optB86b-vdW predicts that CsIrTe2 (P-3m1) has a ΔE_f of -0.52 eV per atom.